Computed values

Crystal & Symmetry & System & Functional & Remark & Formation energy E_f [eV] \\
\hline
Al4N3P & P3m1 & point defect P_Al^{0} (site 4 of 4), supercell size: 32 atoms, reference: pure elements & r²SCAN & - & 0.59 \\
YbAl2Ge2 & P-3m1 & neutral Al-on-Yb antisite, 30-atom cell, from the pure elements & r²SCAN & doubtful & 3.48 \\
TiMnAgS4 & Imma & point defect Mn_i^{0}, supercell size: 28 atoms, reference: pure elements & HSE06 & doubtful: it includes the strain energy of another functional's geometry & -0.89 \\
Rh2AsBi & P21/c & neutral As-on-Bi antisite, 32-atom cell, from the pure elements & r2SCAN+SOC & doubtful: it includes the strain energy of another functional's geometry & -0.27 \\
PbGe2F6 & C2/m & neutral Pb interstitial, 36-atom cell, from the pure elements & HSE06 & doubtful: it includes the strain energy of another functional's geometry & 3.55 \\
ZrTi2N & Cmmm & neutral Ti vacancy, 36-atom cell, from the pure elements & MACE-MPA-0 (machine-learned potential) & - & 3.00 \\
In2Zn2S5 & - & point defect V_Zn^{0} (site 2 of 2) in a sheet, supercell size: 36 atoms, reference: pure elements & AM05 & doubtful: it includes the strain energy of another functional's geometry & 0.55 \\
Mo3TiS6Te2 & P1 & point defect Te_i^{0}, supercell size: 24 atoms, reference: pure elements & rVV10 & doubtful: the cells may differ in a second way, such as a distortion that only some of them made, so their differences needn't come from the stated change & 3.06 \\
TiScO & P4/nmm & point defect V_Sc^{0}, supercell size: 24 atoms, reference: pure elements & HSE06 & doubtful: it includes the strain energy of another functional's geometry & 0.83 \\
ordered GaP0.25As0.5Sb0.25 & Amm2 & point defect V_As^{0}, supercell size: 32 atoms, reference: pure elements & vdW-DF3-opt1 & doubtful: it includes the strain energy of another functional's geometry & 2.18 \\
InCuAg4 & P3m1 & point defect V_Ag^{0} (site 4 of 4), supercell size: 24 atoms, reference: pure elements & HSE06 & doubtful: it includes the strain energy of another functional's geometry & 0.87 \\
Au6HfMg5 & P-1 & point defect V_Mg^{0} (site 3 of 3), supercell size: 24 atoms, reference: pure elements & r2SCAN+rVV10 & doubtful: it includes the strain energy of another functional's geometry & 1.94 \\
LaScCu4 & P6/mmm & neutral H interstitial, 24-atom cell, from the pure elements & PBEsol & - & -0.42 \\
Zn3NiSc2 & R-3m & point defect Sc_Ni^{0}, supercell size: 24 atoms, reference: pure elements & r²SCAN & - & 1.08 \\
Ni2YbGe2 & I4/mmm & point defect B_i^{0}, supercell size: 25 atoms, reference: pure elements & r²SCAN & - & 1.51 \\
Ga5Al2N5P2 & P1 & neutral Al vacancy (4-fold site), 28-atom cell, from the pure elements & PBEsol & - & 4.19 \\